Computed values

* amorphous mixed oxide of indium, gallium and zinc in the atomic proportions 1:3:2, In atom (neighbours O at 2.03, 2.15, 2.24, 2.35 and 2.53 Å; H at 1.88 Å; nearest metal Zn at 3.10 Å; 1.86 Å from the defect) at an O vacancy holding one H (charge +1; as H on metal; the missing O was bonded to 2 In and 1 Ga; nearest metals In at 1.9 Å, In at 2.1 Å, Ga at 2.8 Å, Zn at 3.3 Å and Ga at 3.4 Å): HSE06 ΔSCF on r2SCAN geometries (remark: not checked against measurements; a learned potential made the glass; without the cell's charged background, about 0.2 eV higher per unit of positive charge) EB(In 3d) − ⟨EB(In 3d, defect-free film)⟩ 0.30 eV
* amorphous In-Ga-Zn oxide (In:Ga:Zn = 10:1:1), In atom (neighbours O at 2.07, 2.12, 2.15 and 2.16 Å; H at 1.89 Å; nearest metal In at 3.30 Å; 1.9 Å from the defect) at an O vacancy holding one H (charge -1; as H on metal; the missing O was bonded to 3 In and 1 Ga; nearest metals In at 1.8 Å, Ga at 1.9 Å, In at 2.4 Å, In at 2.8 Å and In at 3.4 Å): LAK ΔSCF on r2SCAN geometries (remark: not checked against measurements; a learned potential made the glass; it may ionize in a larger cell; metals trap two of the electrons, and in HSE06 such forms are almost never as stable as charge +1; without the cell's charged background, about 0.2 eV higher per unit of positive charge) EB(In 3d) − ⟨EB(In 3d, defect-free film)⟩ -0.22 eV
* amorphous SiO2 on amorphous InGaZnO4 (model 2), In atom (bonded to 4 O at 2.05 to 2.14 Å and 1 Cl at 2.55 Å; bonded to the added Cl; 1.4 Å into the amorphous InGaZnO4 from the interface) at an O vacancy with added Cl (charge +1; 0.4 Å into the amorphous SiO2 from the interface) in a stack: PBEsol ΔSCF on HSE06 geometries (remark: atoms' shifts narrowly missed their lab check; one small model of the interface; includes a wider rearrangement of the stack) In 3d binding energy shift relative to the average inside the defect-free amorphous InGaZnO4 0.73 eV, indium 3d chemical shift excluding final-state screening, referred to the average photoemission line inside the amorphous InGaZnO4 film without the defect 0.63 eV, screening contribution to the In 3d binding-energy shift with respect to the average inside the a-InGaZnO4 without the defect 0.10 eV
* amorphous mixed oxide of indium, gallium and zinc in the atomic proportions 2:1:1, In atom (neighbours O at 2.04, 2.09, 2.30 and 2.37 Å; H at 1.73 Å; nearest metal In at 3.34 Å; 1.73 Å from the defect) at an O vacancy holding two H (charge 0; as two H on metals; the missing O was bonded to 3 In; nearest metals In at 1.9 Å, In at 2.1 Å, In at 2.3 Å, In at 3.1 Å and Ga at 3.4 Å): r2SCAN ΔSCF (remark: not checked against measurements; a learned potential made the glass) EB(In 3d) − ⟨EB(In 3d, defect-free film)⟩ 0.11 eV
* amorphous In-Zn oxide (In:Zn = 5:1), In atom (neighbours O at 2.09, 2.15, 2.15, 2.19, 2.20 and 2.22 Å; nearest metal In at 3.07 Å; 2.77 Å from the defect) at interstitial H (charge +1; as a hydroxyl; nearest metals In at 2.6 Å, In at 2.6 Å, In at 2.6 Å, In at 2.8 Å and Zn at 2.8 Å): LAK ΔSCF on r2SCAN geometries (remark: not checked against measurements; a learned potential made the glass; includes a lasting rearrangement of the glass; without the cell's charged background, about 0.2 eV higher per unit of positive charge) EB(In 3d) − ⟨EB(In 3d, defect-free film)⟩ -0.36 eV
* amorphous HfO2 on amorphous InGaZnO4, In atom (bonded to 5 O at 2.03 to 2.29 Å; 2.7 Å from the defect's centre; 1.3 Å into the amorphous InGaZnO4 from the interface) at an O vacancy (charge +2; 2.4 Å into the amorphous InGaZnO4 from the interface) in a stack: PBEsol ΔSCF on HSE06 geometries (remark: atoms' shifts narrowly missed their lab check; one small model of the interface; includes a wider rearrangement of the stack; atoms move off their sites) In 3d binding energy shift relative to the average inside the defect-free amorphous InGaZnO4 0.28 eV, indium 3d chemical shift excluding final-state screening, referred to the average photoemission line inside the amorphous InGaZnO4 film without the defect 0.23 eV, screening contribution to the In 3d binding-energy shift with respect to the average inside the a-InGaZnO4 without the defect 0.05 eV
* amorphous In-Ga oxide (In:Ga = 2:1), In atom (with a share of the trapped electrons; neighbours O at 2.16, 2.21, 2.39 and 2.52 Å; nearest metal In at 3.09 Å; 2.83 Å from the defect) at interstitial H (charge -1; as a hydroxyl; nearest metals In at 2.5 Å, Ga at 2.7 Å, In at 2.8 Å, In at 2.8 Å and Ga at 2.9 Å): HSE06 ΔSCF on r2SCAN geometries (remark: not checked against measurements; a learned potential made the glass; it may ionize in a larger cell; metals trap two of the electrons, and in HSE06 such forms are almost never as stable as charge +1; includes a lasting rearrangement of the glass; without the cell's charged background, about 0.2 eV higher per unit of positive charge) EB(In 3d) − ⟨EB(In 3d, defect-free film)⟩ -0.60 eV
* amorphous In-Zn-O with In:Zn = 2:1, In atom (neighbours O at 2.07, 2.07, 2.12 and 2.17 Å; H at 1.88 Å; nearest metal In at 3.14 Å; 1.88 Å from the defect) at an O vacancy holding one H (charge +1; as H on metal; the missing O was bonded to 3 In; nearest metals In at 2.1 Å, In at 2.2 Å, In at 2.5 Å, Zn at 3.1 Å and Zn at 3.1 Å): r2SCAN ΔSCF (remark: not checked against measurements; a learned potential made the glass; without the cell's charged background, about 0.2 eV higher per unit of positive charge) EB(In 3d) − ⟨EB(In 3d, defect-free film)⟩ -0.05 eV
* amorphous In-Ga-O with In:Ga = 1:2, In atom (with a share of the trapped electrons; neighbours O at 2.17, 2.29, 2.31 and 2.34 Å; nearest metal Ga at 2.60 Å; 3.25 Å from the defect) at interstitial H (charge -1; as a hydroxyl; nearest metals Ga at 2.4 Å, Ga at 2.5 Å, Ga at 2.6 Å, Ga at 2.6 Å and In at 2.8 Å): LAK ΔSCF on r2SCAN geometries (remark: not checked against measurements; a learned potential made the glass; metals trap two of the electrons, and in HSE06 such forms are almost never as stable as charge +1; includes a lasting rearrangement of the glass; without the cell's charged background, about 0.2 eV higher per unit of positive charge) EB(In 3d) − ⟨EB(In 3d, defect-free film)⟩ -0.22 eV
* amorphous mixed oxide of indium, gallium and zinc in the atomic proportions 4:1:1, In atom (with a share of the trapped electrons; neighbours O at 2.13, 2.21, 2.28 and 2.31 Å; nearest metal Ga at 2.60 Å; 1.92 Å from the defect) at an O vacancy with one H 3.2 Å away (charge -1; as H on metal; the missing O was bonded to 2 In, 1 Ga and 1 Zn; the metals nearest to the vacant site are Ga at 1.5 Å, In at 1.9 Å, In at 2.1 Å, Ga at 3.7 Å and In at 3.8 Å): HSE06 ΔSCF on r2SCAN geometries (remark: not checked against measurements; a learned potential made the glass; it may ionize in a larger cell; metals trap two of the electrons, and in HSE06 such forms are almost never as stable as charge +1; includes a lasting rearrangement of the glass; without the cell's charged background, about 0.2 eV higher per unit of positive charge) EB(In 3d) − ⟨EB(In 3d, defect-free film)⟩ -0.21 eV
* In2O3 in the amorphous state, In atom (neighbours O at 2.06, 2.10, 2.15, 2.17 and 2.18 Å; nearest metal In at 2.93 Å; 2.42 Å from the defect) at an O vacancy (charge +2; the missing O was bonded to 4 In; nearest metals In at 2.4 Å, In at 2.4 Å, In at 2.4 Å, In at 2.5 Å and In at 3.1 Å): r2SCAN ΔSCF (remark: not checked against measurements; a learned potential made the glass; without the cell's charged background, about 0.2 eV higher per unit of positive charge) EB(In 3d) − ⟨EB(In 3d, defect-free film)⟩ 0.06 eV
* amorphous mixed oxide of indium, gallium and zinc in the atomic proportions 2:3:1, metal atom (of those within 4 Å) whose 1s level changes most at an O vacancy (charge +2): r2SCAN ΔSCF (remark: not checked against measurements; a learned potential made the glass; without the cell's charged background, about 0.2 eV higher per unit of positive charge; some sites include a lasting rearrangement of the glass) In 3d BE shift vs. the defect-free film's In mean (average of the 4 sites with 4 O as bonded neighbors) 0.57 eV, In 3d BE shift vs. the defect-free film's In mean (average of the 9 sites with 5 O as bonded neighbors) 0.47 eV, mean shift in Zn 2p core-electron binding energy (ΔCEBE) across 4 sites where the atom is zinc, measured from that element's average in the defect-free film 0.41 eV, Zn 2p binding energy minus its mean value in the defect-free film (minimum over 4 Zn sites) 0.01 eV, Zn 2p core-level binding energy shift relative to the Zn average in the defect-free film (maximum over 4 sites where the atom is Zn) 0.90 eV
* amorphous In-Ga-O with In:Ga = 1:1, In atom (neighbours O at 2.03, 2.08, 2.22 and 2.22 Å; H at 1.82 Å; nearest metal Ga at 2.92 Å; 1.82 Å from the defect) at an O vacancy holding one H (charge +1; as H on metal; the missing O was bonded to 3 In and 1 Ga; nearest metals In at 2.0 Å, In at 2.1 Å, Ga at 2.4 Å, In at 2.6 Å and In at 3.8 Å): LAK ΔSCF on r2SCAN geometries (remark: not checked against measurements; a learned potential made the glass; without the cell's charged background, about 0.2 eV higher per unit of positive charge) EB(In 3d) − ⟨EB(In 3d, defect-free film)⟩ 0.30 eV
* InGaZnO4 in the amorphous state, In atom (with a share of the trapped electrons; neighbours O at 2.07, 2.20, 2.24 and 2.31 Å; H at 2.30 Å; nearest metal In at 2.80 Å; 1.95 Å from the defect) at an O vacancy with one H 2.3 Å away (charge -1; as H on metal; the missing O was bonded to 3 In and 1 Ga; the metals nearest to the vacant site are In at 1.9 Å, In at 1.9 Å, Ga at 2.1 Å, In at 2.6 Å and Ga at 3.6 Å): HSE06 ΔSCF on r2SCAN geometries (remark: not checked against measurements; a learned potential made the glass; it may ionize in a larger cell; metals trap two of the electrons, and in HSE06 such forms are almost never as stable as charge +1; without the cell's charged background, about 0.2 eV higher per unit of positive charge) EB(In 3d) − ⟨EB(In 3d, defect-free film)⟩ -0.22 eV
* a-Al2O3-coated a-In3GaZn2O8, In atom (bonded to 4 O at 2.06 to 2.35 Å and 1 C at 2.17 Å; bonded to the added C; 0.8 Å into the amorphous In3GaZn2O8 from the interface) at C on O's site with added H (charge +5; 0.7 Å into the amorphous In3GaZn2O8 from the interface) in a stack: HSE06 ΔSCF (remark: atoms' shifts narrowly missed their lab check; one small model of the interface; includes a wider rearrangement of the stack; an unsure alignment; atoms move off their sites) In 3d binding energy shift relative to the average inside the defect-free amorphous In3GaZn2O8 0.80 eV
* amorphous mixed oxide of indium, gallium and zinc in the atomic proportions 1:4:1, In atom (with a share of the trapped electrons; neighbours O at 2.16, 2.20 and 2.28 Å; nearest metal Ga at 2.83 Å; 2.54 Å from the defect) at interstitial H (charge -1; as a hydroxyl; nearest metals Ga at 2.4 Å, Ga at 2.5 Å, In at 2.5 Å, Ga at 3.3 Å and Ga at 3.5 Å): r2SCAN ΔSCF (remark: not checked against measurements; a learned potential made the glass; the structure isn't a minimum in HSE06; metals trap two of the electrons, and in HSE06 such forms are almost never as stable as charge +1; includes a lasting rearrangement of the glass; without the cell's charged background, about 0.2 eV higher per unit of positive charge) EB(In 3d) − ⟨EB(In 3d, defect-free film)⟩ -0.70 eV
* a-HfO2-coated a-In3GaZn2O8, In atom (bonded to 5 O at 2.00 to 2.28 Å; 3.6 Å from the defect's centre; 2.9 Å into the amorphous In3GaZn2O8 from the interface) at N on O's site with added H (charge +5; spin moment 1 μB; 1.8 Å into the amorphous In3GaZn2O8 from the interface) in a stack: PBEsol ΔSCF on HSE06 geometries (remark: atoms' shifts narrowly missed their lab check; one small model of the interface; the mean of any spin-split line; includes a wider rearrangement of the stack; atoms move off their sites) In 3d core-level shift relative to the same atom in the defect-free structure 0.90 eV
* amorphous mixed oxide of indium, gallium and zinc in the atomic proportions 1:2:1, metal atom (of those within 4 Å) whose 1s level changes most at interstitial H (charge +1): r2SCAN ΔSCF (remark: not checked against measurements; a learned potential made the glass; without the cell's charged background, about 0.2 eV higher per unit of positive charge; some sites include a lasting rearrangement of the glass) In 3d binding energy minus its mean value in the defect-free film (minimum over 10 In sites) 0.04 eV, In 3d core-level binding energy shift relative to the In average in the defect-free film (maximum over 10 sites where the atom is In) 1.00 eV, In 3d BE shift vs. the defect-free film's In mean (average of the 4 sites with 5 O as bonded neighbors) 0.65 eV, In 3d BE shift vs. the defect-free film's In mean (average of the 5 sites with 6 O as bonded neighbors) 0.18 eV, mean shift in Zn 2p core-electron binding energy (ΔCEBE) across 13 sites where the atom is zinc, measured from that element's average in the defect-free film 0.28 eV, Zn 2p binding energy minus its mean value in the defect-free film (minimum over 13 Zn sites) -0.37 eV
* amorphous HfO2 on amorphous In2O3, In atom (bonded to 6 O at 2.12 to 2.23 Å; 3.8 Å from the defect's centre; 2.1 Å into the amorphous In2O3 from the interface) at an In vacancy with added 3 H (charge 0; 3.4 Å into the amorphous In2O3 from the interface) in a stack: r2SCAN ΔSCF on HSE06 geometries (remark: atoms' shifts narrowly missed their lab check; one small model of the interface; includes a wider rearrangement of the stack) In 3d core-level shift relative to the same atom in the defect-free structure 0.26 eV
* amorphous In-Ga-Zn oxide (In:Ga:Zn = 5:1:6), nearest metal to an H on metal at interstitial H (charge -1): HSE06 ΔSCF on r2SCAN geometries (remark: not checked against measurements; a learned potential made the glass; without the cell's charged background, about 0.2 eV higher per unit of positive charge; some sites include a lasting rearrangement of the glass; most sites probably have a lower form) mean shift in In 3d core-electron binding energy (ΔCEBE) across 9 sites where the atom is indium, measured from that element's average in the defect-free film -0.16 eV, In 3d binding energy minus its mean value in the defect-free film (minimum over 9 In sites) -0.60 eV, In 3d core-level binding energy shift relative to the In average in the defect-free film (maximum over 9 sites where the atom is In) 0.19 eV, mean shift in Zn 2p core-electron binding energy (ΔCEBE) across 18 sites where the atom is zinc, measured from that element's average in the defect-free film 0.09 eV, Zn 2p binding energy minus its mean value in the defect-free film (minimum over 18 Zn sites) -0.33 eV, Zn 2p core-level binding energy shift relative to the Zn average in the defect-free film (maximum over 18 sites where the atom is Zn) 0.73 eV
* amorphous In-Zn-O with In:Zn = 1:1, In atom (with a share of the trapped electrons; neighbours O at 2.14, 2.15 and 2.21 Å; nearest metal Zn at 2.75 Å; 3.14 Å from the defect) at interstitial H (charge -1; as a hydroxyl; nearest metals Zn at 2.5 Å, Zn at 2.7 Å, In at 2.8 Å, In at 2.8 Å and In at 3.0 Å): HSE06 ΔSCF on r2SCAN geometries (remark: not checked against measurements; a learned potential made the glass; it may ionize in a larger cell; metals trap two of the electrons, and in HSE06 such forms are almost never as stable as charge +1; without the cell's charged background, about 0.2 eV higher per unit of positive charge) EB(In 3d) − ⟨EB(In 3d, defect-free film)⟩ -0.13 eV
* amorphous In-Ga-O with In:Ga = 3:1, In atom (neighbours O at 2.11, 2.16, 2.16, 2.20, 2.20 and 2.24 Å; nearest metal In at 3.17 Å; 2.71 Å from the defect) at interstitial H (charge +1; as a hydroxyl; nearest metals In at 2.5 Å, In at 2.7 Å, In at 2.9 Å, In at 3.0 Å and In at 3.1 Å): r2SCAN ΔSCF (remark: not checked against measurements; a learned potential made the glass; without the cell's charged background, about 0.2 eV higher per unit of positive charge) EB(In 3d) − ⟨EB(In 3d, defect-free film)⟩ 0.34 eV
* amorphous In-Ga-O with In:Ga = 1:5, In atom (neighbours O at 2.08, 2.11, 2.16, 2.25 and 2.26 Å; nearest metal Ga at 3.14 Å), non-defective cell, melt-quench realization 3: LAK ΔSCF on r2SCAN geometries (remark: not checked against measurements; a learned potential made the glass) EB(In 3d) − ⟨EB(In 3d, defect-free film)⟩ 0.21 eV
* amorphous In-Ga-Zn oxide (In:Ga:Zn = 2:1:3), nearest metal to an H on metal at an O vacancy holding two H (charge 0): LAK ΔSCF on r2SCAN geometries (remark: not checked against measurements; a learned potential made the glass) mean shift in In 3d core-electron binding energy (ΔCEBE) across 7 sites where the atom is indium, measured from that element's average in the defect-free film 0.00 eV, In 3d binding energy minus its mean value in the defect-free film (minimum over 7 In sites) -0.36 eV, In 3d core-level binding energy shift relative to the In average in the defect-free film (maximum over 7 sites where the atom is In) 0.30 eV, 1-sigma scatter of the In 3d core-electron binding energy shift (ΔCEBE) across 7 sites where the atom concerned is indium 0.20 eV, In 3d core-level binding energy shift relative to the In average in the defect-free film, averaged over the 3 sites bonded to 4 O and 1 H 0.10 eV, In 3d core-level binding energy shift relative to the In average in the defect-free film, averaged over the 4 sites bonded to 5 O and 1 H -0.07 eV